Calculated properties

With PBEsol, we obtain for Rh1 Sn1 U1 (P-62m, no. 189) a ΔE<sub>f</sub> of -0.4 eV/atom.
With r²SCAN, we obtain for Rb1 Se2 Y1 (R-3m, no. 166) a ΔE<sub>f</sub> of -2.0 eV/atom.
Calculations on C7H8N4Te (P21) with rVV10 yield a ΔE<sub>f</sub> of 0.0 eV/atom.
Calculations on Cd1 K2 Se4 Si1 (I-42m, no. 121) with HSE06 yield a ΔE<sub>f</sub> of -0.9 eV/atom.
Calculations on Br3 V1 (C2/m, no. 12) (moments aligned ferromagnetically) with r²SCAN (remark: doubtful: it includes the strain energy of another functional's geometry) yield a ΔE<sub>f</sub> of -1.3 eV/atom. In experiments on Br3 V1 (R-3), the formation enthalpy is -107 kcal/mol (298 K).
Calculations on Cl3 Cs1 Li2 (P-4m2, no. 115) with r2SCAN-L yield a ΔE<sub>f</sub> of -2.0 eV/atom.
With PET-OMat-S (machine-learned potential), we obtain for Al1 Ga6 N3 P4 (R3m, no. 160) a ΔE<sub>f</sub> of -0.3 eV/atom.
Calculations on Ca2 O9 Sr1 Tl4 (R32, no. 155) with r²SCAN yield a ΔE<sub>f</sub> of -1.6 eV/atom.
With r²SCAN, we obtain for Al5 Fe1 Mn4 (P4/mmm, no. 123) (remark: doubtful: it includes the strain energy of another functional's geometry) a ΔE<sub>f</sub> of -0.3 eV/atom.
Calculations on Ca1 Cd1 O8 Ti4 (Amm2, no. 38) with PBEsol yield a ΔE<sub>f</sub> of -2.8 eV/atom.
Calculations on Hg3 Se2 Te2 Zn1 (R3m, no. 160) with BEEF-vdW yield a ΔE<sub>f</sub> of -0.1 eV/atom.
Calculations on MnFe3Al4 (P4/mmm) with optPBE-vdW yield a ΔE<sub>f</sub> of -0.3 eV/atom.
Calculations on Ni1 Pt2 Sn1 (P4/mmm, no. 123) with SevenNet-l3i5 (machine-learned potential) yield a ΔE<sub>f</sub> of -0.4 eV/atom.
Calculations on In1 Pt2 Sc3 (P4/mmm, no. 123) with r²SCAN yield a ΔE<sub>f</sub> of -1.1 eV/atom.
With HSE06, we obtain for Fe4 Mn1 Pt3 (C2/m, no. 12) (remark: doubtful: it includes the strain energy of another functional's geometry) a ΔE<sub>f</sub> of -0.3 eV/atom.
Calculations on Co1 Mo1 Pt6 (P4/mmm, no. 123) with HSE06 (remark: not the ground state; doubtful: it includes the strain energy of another functional's geometry) yield a ΔE<sub>f</sub> of -0.3 eV/atom.
With SevenNet-l3i5 (machine-learned potential), we obtain for Ga1 Lu1 O3 (C2/m, no. 12) a ΔE<sub>f</sub> of -2.7 eV/atom.
With HSE06, we obtain for Mg2 Se4 Sn1 (Fd-3m, no. 227) a ΔE<sub>f</sub> of -0.9 eV/atom.
Calculations on Ba1 O6 Sr1 Zr2 (Pmma, no. 51) (Pmma ordering, 33% unlike pairs) with LDA (remark: doubtful: it includes the strain energy of another functional's geometry) yield a ΔE<sub>f</sub> of -3.7 eV/atom.
Calculations on Pt1 Se6 Ti1 V1 (P3m1, no. 156) with r2SCAN+rVV10 (remark: doubtful: it includes the strain energy of another functional's geometry) yield a ΔE<sub>f</sub> of -0.8 eV/atom.
Calculations on Al4 Cu1 Mn1 (P4/mmm, no. 123) with SCAN+rVV10 (remark: doubtful: it includes the strain energy of another functional's geometry) yield a ΔE<sub>f</sub> of -0.2 eV/atom.
With r²SCAN, we obtain for Hf2 O8 Ta1 Ti1 (C222, no. 21) a ΔE<sub>f</sub> of -3.5 eV/atom.
Calculations on Sn4SbAs2 (P1) with PET-OMat-S (machine-learned potential) yield a ΔE<sub>f</sub> of 0.0 eV/atom.
With WC, we obtain for Ga5PAs4 (R-3m) (remark: doubtful: it includes the strain energy of another functional's geometry) a ΔE<sub>f</sub> of -0.1 eV/atom.
Calculations on Ba1 Ca3 Cu2 Ni6 (R3m, no. 160) with MACE-MPA-0 (machine-learned potential) yield a ΔE<sub>f</sub> of -0.1 eV/atom.
Calculations on Pb3Zn2Se2Te3 (Imm2) with PET-OMat-S (machine-learned potential) yield a ΔE<sub>f</sub> of -0.3 eV/atom.
Calculations on As7 Ga1 In6 (R3, no. 146) with WC (remark: doubtful: it includes the strain energy of another functional's geometry) yield a ΔE<sub>f</sub> of -0.2 eV/atom.
Calculations on Ga3AlAs3Sb (R3m) with PBEsol yield a ΔE<sub>f</sub> of -0.3 eV/atom.
Calculations on Sc3Au2Hg (P4/mmm) with PET-OMat-S (machine-learned potential) yield a ΔE<sub>f</sub> of -0.7 eV/atom.
Calculations on PbAgAsS4 (I-4) with HSE06 yield a ΔE<sub>f</sub> of -0.2 eV/atom.
Calculations on C<sub>6</sub>H<sub>5</sub>BrN<sub>2</sub> (P-1, no. 2) with PET-MAD-S 1.6+D3(BJ) (machine-learned potential) yield a ΔE<sub>f</sub> of 0.0 eV/atom.
Calculations on Mo2 S4 Sn1 Te2 (Cm, no. 8) with LDA (remark: doubtful: it includes the strain energy of another functional's geometry) yield a ΔE<sub>f</sub> of -0.5 eV/atom.